Calculated properties

Task: estimate the HSE06+D3 result for Ca2AsI in R-3m.
Answer: calculated minimum direct band gap 2.46 eV, ρ 4.02 g cm⁻³ and signed distance to the hull of all other phases (positive above) -25 meV atom⁻¹

Task: estimate the HSE result for Au2 Bi1 Cs1 in P4/nmm.
Answer: calculated minimum direct band gap 1.77 eV